Lu3AuO6 in P-1 by GGA-PBEsol → shear modulus (Hill average) 71.82 GPa, Young's modulus (Hill average) 188.1 GPa, Poisson's ratio (Hill average) 0.309, longitudinal speed of sound in a polycrystal 4.933 km/s, transverse speed of sound in a polycrystal 2.592 km/s
HgZn3Te4 in P3m1 by PET-OMAD-S (machine-learned potential) → bulk modulus 46 GPa
Mn3Cu in Pm-3m by PET-OMat-S (machine-learned potential) → formation energy 0.12 eV per atom
ZnCdTe2 in P-4m2, 2 + 2 superlattice by DD-r2SCANH → theoretical band gap 2.06 eV
R-phase BiFeO3 by MACE-MPA-0 (machine-learned potential) → lowest optical phonon at the zone centre (negative if imaginary) 82.18 cm⁻¹
Hg2Zn2Se3Te in Pm by Stillinger-Weber (force field) → volume 26.8 Å³ per atom
Al6N5P in P31m by r2SCAN+rVV10 → electron effective mass 0.30 electron masses
AgAsO3 in C2/m by HISS+SOC → theoretical smallest direct gap 3.005 eV